Simulation summary

With HSEsol, we obtain for Ba2ZrSnO6 (P4/mmm) a cell volume per atom of 14.0 Å³ per atom.
Calculations on BaNi2CoO6 (P312) with DFT (r2SCAN) yield a calculated energy band gap of 0.37 eV.
With r2SCAN+rVV10, we obtain for bismuth tin iodide (Bi2Sn3I6) (R-3m) a cell volume per atom of 39.9 Å³ per atom.
Calculations on Rb3LaO6 (P-62m) with hybrid DFT (HSE06) yield an E_f of -1.33 eV/atom.
With DFT (r2SCAN), we obtain for MnBe5 intermetallic (F-43m) a net magnetization of 0.51 Bohr magnetons per atom.
With G0W0 from r2SCAN (with r2SCAN's spin-orbit coupling added), we obtain for elpasolite LuNaCs2Cl6 (Fm-3m) a smallest direct bandgap in single-shot GW (G₀W₀) with spin–orbit effects of 8.55 eV and a calculated energy of the minimum direct gap above E_g in G₀W₀ with SO coupling of 0.00 eV.
Calculations on NbSe2I2 (P-1) with hybrid DFT (HSE06) yield a calculated smallest valence-to-conduction band separation at the same k-point of 1.84 eV.
With DFT (r2SCAN), we obtain for lithium rhenium oxide (Li2ReO3) (C2/m) a net magnetization of 0.00 Bohr magnetons per atom.
With r2SCAN+U, we obtain for CdFeOCl3 (P2/m) a net magnetization of 0.00 Bohr magnetons per atom.
With r2SCAN+U, we obtain for Ba3Ni2Tc2O12 (R3m) an E_f of -2.07 eV/atom.
With DFT (r2SCAN), we obtain for W4VC4N (P3m1) a ρ of 13.96 g/cm^3, a formation energy with respect to competing phases of 52 meV per atom, an energy of cohesion of 7.54 eV/atom and a density of states at the Fermi level of 0.18 per eV per atom.
Calculations on cubic perovskite BaRuO3 (Pm-3m) (double counting: following, kelvin: 600) with PBEsol+DMFT at 600 K, paramagnetic yield a DMFT spectral gap in the paramagnetic state of 0.0 eV, a DMFT mass enhancement of 2.3, a DMFT Sommerfeld coefficient per mole of formula units of 37.2 mJ/(mol K²), a largest dynamically screened local magnetic moment along a single axis in the paramagnetic phase (DMFT) of 1.1 μB and a largest instantaneous local magnetic moment along one axis from DMFT of 1.79 μB.
As measured, Ag2Te (P21/c) has a formation enthalpy of -37.24 kJ/mol. With r2SCAN+rVV10, we obtain for β-silver telluride (P21/c) an E_f of -0.08 eV/atom.
Calculations on lutetium rhodium carbide (LuRh3C) (Pm-3m) with DFT (r2SCAN) yield a modulus of rigidity (G) of 90.5 GPa and a Young's modulus of elasticity of 239 GPa.
With r2SCAN+U, we obtain for Na2RuVO6 (P1) a net magnetization of 0.00 Bohr magnetons per atom.
With DFT (r2SCAN), we obtain for PmRh6BBi (F-43m) (remark: 4f moments left out) a net magnetization of 0.00 Bohr magnetons per atom.